Computed values

- extra oxygen atom in an interstitial position near the boundary between Al2O3 (amorphous) and In2O3(001) (bixbyite), interface 2, 2.7 Å into a-Al2O3, bonds to 1 Al + 1 In + 1 O (q = +2) and to 2 Al + 2 In (q = -2): TASK (remark: one site in one model; a metastable level in HSE06; the defect moves or rebonds away from this site; not converged with the cell's size; its depth differs with its charge; the same calculation in HSE06 missed its lab check) ε(0/-1) − E_VBM of bixbyite In2O3 1.49 eV